Calculations on Rb3Y2US6 in C2/m, monoclinic with r2SCAN+rVV10 yield a net magnetization of 0.11 T. Calculations on Eu2RhIrSn4 in Amm2 with r2SCAN yield a net magnetization of 0.87 T and a Fermi-level spin polarization of 33 %. Calculations on Pd3Pt in Cmmm, orthorhombic with r2SCAN yield a net magnetization of 0.31 T and a Fermi-level spin polarization of -51 %. Calculations on ScNi4Bi in F-43m with r2SCAN yield a net magnetization of 0.14 T and a Fermi-level spin polarization of 19 %. Calculations on La2PuO6 in Immm, orthorhombic with r2SCAN yield a net magnetization of 0.18 T. With r2SCAN, we obtain for MgMn3Ru3As4 in P-6m2 a net magnetization of 0.67 T and a Fermi-level spin polarization of 36 %. With r2SCAN, we obtain for Mg3PuZr2N6 in C2/m a net magnetization of 0.32 T. With r2SCAN, we obtain for SrCa4Zn2 in P21/m, monoclinic a net magnetization of 0.016 T and a Fermi-level spin polarization of -12 %. With r2SCAN, we obtain for Pd8CuAg2 in C2/m, monoclinic a net magnetization of 0.093 T and a Fermi-level spin polarization of -24 %. With r2SCAN, we obtain for Ba5Au2Sn in I4/mcm, tetragonal a net magnetization of 0.010 T and a Fermi-level spin polarization of -5 %. Calculations on LiUTiSe4 in Imma, orthorhombic with r2SCAN yield a net magnetization of 0.20 T and a Fermi-level spin polarization of 100 %. With r2SCAN, we obtain for AlCr2S4 in Fd-3m, cubic a net magnetization of 0.63 T and a Fermi-level spin polarization of 85 %. With r2SCAN+rVV10, we obtain for BaSrNiRh in R3m, rhombohedral a net magnetization of 0.056 T and a Fermi-level spin polarization of -23 %. Calculations on Fe(NO3)3·5H2O in P-1, triclinic with r2SCAN+U+rVV10 yield a net magnetization of 0.23 T. Calculations on Na3Ac2PuTe6 in C2/m, monoclinic with r2SCAN+rVV10 yield a net magnetization of 0.14 T. With r2SCAN, we obtain for Nb3Co5B2 in P4/mbm, tetragonal a net magnetization of 0.60 T and a Fermi-level spin polarization of 78 %. With r2SCAN+rVV10, we obtain for Na2CaPuCl8 in P2/m, monoclinic a net magnetization of 0.14 T. Calculations on CdPtRh2O6 in Cmmm, orthorhombic with r2SCAN yield a net magnetization of 0.15 T and a Fermi-level spin polarization of -62 %. With r2SCAN, we obtain for Ti2MnFe in P4/mmm, tetragonal a net magnetization of 0.15 T and a Fermi-level spin polarization of -69 %. With r2SCAN+U, we obtain for Bi12CrO20 in I23 a net magnetization of 0.044 T. With r2SCAN, we obtain for Y4Mg3Ga in P4/mmm, tetragonal a net magnetization of 0.044 T and a Fermi-level spin polarization of 13 %. With r2SCAN, we obtain for Mn3GaN in Pm-3m a net magnetization of 0.64 T and a Fermi-level spin polarization of -13 %. Calculations on Y4ZnSb in F-43m with r2SCAN yield a net magnetization of 0.086 T and a Fermi-level spin polarization of 12 %. Calculations on K2Sc2PuS6 in C2/m, monoclinic with r2SCAN+rVV10 yield a net magnetization of 0.17 T.